DFT results

r²SCAN+rVV10 predicts that BuOH adsorbed on dried amorphous SiO2, with strained, exposed Si and 1.4 free OH per nm² (coverage 0.69 × 10¹⁴ cm⁻², molecular state) (remark: one small patch, and a learned potential made the glass; the surface is metastable, as it has a lower form) has a deformation energy of the surface of 0.90 eV, a deformation energy of the adsorbate of 0.14 eV, an interaction energy of the deformed adsorbate and surface of -2.68 eV and a nonlocal dispersion term of the adsorption energy of -0.37 eV.